Simulation summary

r²SCAN gives the recoil ejection of Cl from the surface of H-passivated Si(100)-2×1 (one H on every dimer atom) after an uptake of 2.5 HCl/nm² (outermost Cl coordinated to 1 Si of the surface, kicked straight out along the normal, lateral cell area 1.18 nm², 0 K) (remark: Bader's method divides the host's own bonds unreliably) a mean partial charge from Bader analysis on the silicon attached to it before momentum transfer of 1.83 e.